DFT results

Calculations on N on O's site in amorphous Ga-Zn oxide (Ga:Zn = 5:1) (at an O site originally bonded to Ga at 1.84 Å, Ga at 1.86 Å, Zn at 2.03 Å) with DFT-HSE06 (remark: a learned potential made the glass; not checked against measurements, and a related check on crystals missed; the RPA puts such levels lower in energy; one site in one model) yield a transition level below conduction band (+1/-1) of 1.72 eV.

With DFT-HSE06, we obtain for diffusion of interstitial aluminum in rocksalt MgO (path: the lowest for long-range travel, charge +3) (remark: not checked against measurements) a lowest principal value of the saddle's elastic dipole less the ground state's orientation average (positive if it expands the crystal) of -1.6 eV, a middle principal value of the saddle's elastic dipole less the ground state's orientation average (positive if it expands the crystal) of 1.1 eV and a highest principal value of the saddle's elastic dipole less the ground state's orientation average (positive if it expands the crystal) of 1.1 eV.

With DFT-r2SCAN, we obtain for an In atom (with a share of the trapped electrons; neighbours O at 2.09, 2.15, 2.38 and 2.54 Å; nearest metal Zn at 2.61 Å; 3.06 Å from the defect) at interstitial H (charge -1; as a hydroxyl; nearest metals In at 2.7 Å, In at 2.7 Å, In at 2.9 Å, In at 3.1 Å and Zn at 3.1 Å) in a-In-Zn-O (cation ratio In:Zn = 1:1) (remark: a learned potential made the glass; it may ionize in a larger cell; metals trap two of the electrons, and in HSE06 such forms are almost never as stable as charge +1; includes a lasting rearrangement of the glass) a gain of s electrons in the atom's sphere (relative to the same atom without the defect) of 0.16.

With DFT-HSE06, we obtain for tetragonal ZrO2:Ba,W (P42/nmc, 6.25% Ba and 6.25% W relative to all cations) (fully relaxed, single Zr28Ba2W2O64 SQS) (remark: not checked against measurements; the tetragonal cell is distorted, and is tetragonal only on average) a mean optical permittivity of 4.69.

With scalar-relativistic r2SCAN, we obtain for the chromium–nickel neutral-atom pair in isolation (b = 0 trajectory on the lowest electronic state found, as a function of relative translational energy) (remark: not checked against measurements) a distance of closest approach (at 1000 eV) of 0.516 Å and a distance of closest approach (at 3000 eV) of 0.3596 Å.

Calculations on the gas-phase dissociative ionization e⁻ + CF2=CFCH=CH2 → CF2CFCHCH + H⁺ + 2 e⁻ (parent molecule: 1,1,2-trifluoro-1,3-butadiene) with B2GP-PLYP-D3(BJ)//ωB97X-D3(BJ) (remark: this method's mean absolute error is over its lab check's limit) yield a thermochemical threshold energy at 0 K of 18.39 eV.

Calculations on the gas-phase reaction Li(OEt) → LiH + MeCHO with ωB97M(2)//PBE0-D3(BJ) (remark: not checked against measurements) yield a reaction enthalpy at 298 K of 203.9 kJ/mol.

With HSE06 on r2SCAN+rVV10 geometries, we obtain for an unsupported (001) nanosheet comprising 6 cationic layers of m-ZrO2 (P21/c) (2 NH3 adsorbed on each surface per 27 Å² cell) (remark: not checked against measurements; sensitive to the arrangement of H; the k-mesh can miss a band edge) an electron affinity (from the bulk band edge, mean of both faces) of 0.10 eV.

With HSE06 on r2SCAN geometries, we obtain for an In atom (neighbours O at 2.08, 2.14, 2.23, 2.26, 2.27 and 2.36 Å; nearest metal Zn at 2.99 Å; 5.22 Å from the defect) at an O vacancy holding one H (charge 0; as H on metal; the missing O was bonded to 1 Ga and 2 Zn; nearest metals Ga at 1.8 Å, Zn at 2.1 Å, Zn at 2.7 Å, Zn at 2.8 Å and Zn at 3.7 Å) in amorphous In-Ga-Zn oxide (In:Ga:Zn = 1:1:2) (remark: a learned potential made the glass; it may ionize in a larger cell; this form is never the stable one in HSE06) a net s spin on the atom (in its PAW sphere) of 0.004 electrons, a net p spin on the atom (in its PAW sphere) of 0.001 electrons and a net d spin on the atom (in its PAW sphere) of 0.001 electrons.

Calculations on Ag_Au at the (111) CTB in Au (space group Fm-3m) with r2SCAN (VASP) (remark: this method missed its lab check; no larger than its uncertainty) yield a change in the fault energy per 1% of sites (estimated for a dilute random solution) of 0.0 mJ/m².

With ωB97M-V//r2SCAN+rVV10, we obtain for the etch step HCl(g) → Cl (on 1 Hf) + H (on 1 O) (HCl splitting its H-Cl bond, starting over Hf and O) on non-crystalline HfO2 with 6.7 F atoms per square nanometre (simulation cell with a 1.19 nm² cross-section parallel to the surface) (remark: not checked against measurements; one patch of a glass that a learned potential made; the surface is metastable, as it has a lower form) an adsorption energy before reaction (negative if bound) of -0.56 eV and a reaction energy (from the separated reactants to the product) of -1.07 eV.

With transition-state theory on rev-vdW-DF2//r2SCAN+rVV10, we obtain for the reaction O-H* + MoOCl4 → O-MoOCl3* + HCl at a full inhibitor layer of acetylacetone (enol) (bound by Hacac + OH* → C5H7O2* + H2O; 3.6 per nm²) on OH-terminated amorphous Al2O3 (7.2 OH nm⁻²) (lateral cell area 1.11 nm², under 10 Pa of gas) (remark: not checked against measurements; a product has no bond to the surface, and might desorb; from a constrained structure, not a true saddle; one patch of a glass that a learned potential made; the slab has a lower form; with estimated vibrations) a log10 of the reverse rate constant in s⁻¹ (400 °C) of 11.2.